Computed values

Task: estimate the HISS result for V on Si's site with added H near the interface of nitrided SiO2 on the polar faces of 4H-SiC (3.1 Å from interface 1 into the 4H-SiC, Si-face (0001) 4H-SiC in contact with nitrided SiO₂) (remark: one site in one model; not checked against measurements).
Answer: passivation energy E_pass vs. H₂ molecules at EF = Ev + Eg/2 of 4H-SiC (exothermic if negative) 0.52 eV